DFT results

crystal  symmetry  case  functional  remark  result
bare β-Si3N4(0001)  -  F atom (in F3W; bonded to W; one of 2 alike) of the adsorbed product of the step WF5* → WF4* + F* (earlier: WF6 dissociates at its bond to F), coverage 0.67 per nm²  PBEsol ΔSCF on r²SCAN+rVV10 geometries  not checked against measurements; the surface is metastable, as it has a lower form; the product may have lower forms; less sure, as electrons probably drifted into a level that the hole pulls down  F 1s BE shift (reference: F attached to W in WF6 vapor) -3.54 eV
Ir  No. 225  solute Be atoms  RPBE on r²SCAN geometries  the same calculation in r2SCAN missed its lab check on differences between solutes  equilibrium Ea for diffusion via vacancies, from the ground-state site 3.19 eV
the aqueous equilibrium [Ti(C2O4)2(OH)2]²⁻ + C2H2O4 ⇌ [Ti(C2O4)3]²⁻ + 2 H2O  -  ligand, in any protonation state: oxalate  ωB97M-V/C-PCM//B3LYP-D4 with no outer waters  not checked against measurements, and ωB97M-V/SMD's mean absolute error on binding constants is 9.3 log units  decadic logarithm of Keq at 25 °C 7.9
amorphous ternary oxide containing gallium and zinc in a mole ratio of 2 to 1  -  Ga atom (bonded to 5 O; to 4 O without the defect; 3.86 Å from the defect) at an O vacancy holding one H (charge +1; as H on metal; the missing O was bonded to 3 Ga; nearest metals Ga at 1.6 Å, Ga at 2.2 Å, Ga at 2.7 Å, Zn at 3.2 Å and Ga at 3.5 Å)  HSE06 on r²SCAN geometries  such values missed their lab check; a learned potential made the glass  C_Q (e²qQ/h) of ⁷¹Ga -9.1 MHz
[Al(C9H6NO)(H2O)4]2+ in water  -  octahedral, singlet, ligand bound by 1 phenolic O and 1 ring N; ligand, in any protonation state: 8-hydroxyquinolinate  ωB97M-V/SMD//B3LYP-D4 with no outer waters  -  Al–O (ligand phenolic) Wiberg bond order 0.48; Al-N(ring) bond order (Wiberg) 0.39; lowest Al–H2O bond order (Wiberg) 0.35; largest Al–O(water) Wiberg bond index 0.37
Rh  No. 225  randomly distributed S_Rh substitutional defects, c = 12.0/100 per lattice site  DFT (PBEsol)  many defects may have changed form on relaxing; not fully relaxed  D_calc 11.4 g/cm3; volume change relative to the perfect crystal with the same number of lattice sites (uncertainty at least 0.5 percentage points) 1.9 %
clean Ru(0001) surface  -  band of the scissor of CH2 bonded to N and Ru (mixed with the umbrella of CH3 bonded to N; one mode per cell) at the reacting site after the step NMe2* → MeN=CH2* + H* (earlier: NMe2 is adsorbed alone), cell covering 1.0 square nanometres  rev-vdW-DF2  not checked against measurements; the product may have lower forms  IR intensity per cell with the field normal to the surface 1.8 km/mol
bare α-quartz SiO2(0001), closed by siloxane bridges  -  one impact of a neutral 50 eV Ar atom, incident along the normal, aimed at a point 0.1 Å from the highest Si atom, on a line that passes 1.57 Å from O at the top and 1.51 Å from O 0.1 Å below the top, slab at 0 K  r²SCAN molecular dynamics  one trajectory, not a mean  E_kin of the remaining atoms at the final time step (379 fs) 7.89 eV; net potential energy gained by the end of the 379 fs simulation 13.40 eV; time-integrated power lost through damping to the surrounding solid at the end of the 379 fs trajectory 26.87 eV
bare Co(0001)  -  band of the bend of CH bonded to two C and Co (mixed with the bend of CH bonded to two C; the 2nd highest in wavenumber of 3 such; 2 modes per cell) at the reacting site after the step aniline → NHPh* + H* (aniline dissociates at a bond to H), 0.8 nm² cell  r²SCAN+rVV10  such values missed their lab check in r2SCAN+rVV10; the product may have lower forms  intensity-weighted average harmonic wavenumber 1112 1/cm; harmonic wavenumber after deuteration (H → D) 815 1/cm
isolated W adatom on 2% biaxially compressed free-standing monolayer 2H-WSe2  -  -  dielectric-dependent range-separated hybrid r²SCAN  the same atoms are lower as another defect; such values missed their lab check  (0/1+) CTL above the VBM 0.79 eV; (0/1+) CTL below the CBM 1.88 eV; (+1/0) charge transition level relative to the vacuum level -4.91 eV
zinc-blende SiGe  F-43m  Zn on Si's site, an ordered alloy, net spin 2 μB at charge 0 and 1 μB at charge -1  HISS  the spin is unsure; such values missed their lab check  PL FWHM (0 K, hole capture, initial charge -1) 0.05 eV
ferroelectric orthorhombic HfO2  -  Al_Hf–N_O, charge -1, spin 1/2, on the O site with 3 Hf at a mean 2.10 Å, about C1 symmetry, nucleus: O with 4 Hf at 2.12 to 2.27 Å, 2.91 Å from the atom with the most spin  PBEsol on HSE06 geometries  the electron may be partly the host's own  ¹⁷O isotropic hyperfine coupling constant -4.61 MHz; uniaxial hyperfine constant b of the oxygen-17 nucleus (A∥ = a + 2b) -3.62 MHz; ¹⁷O quadrupole coupling constant -1.05 MHz; net unpaired spin inside the atomic Voronoi polyhedron 0.023 electrons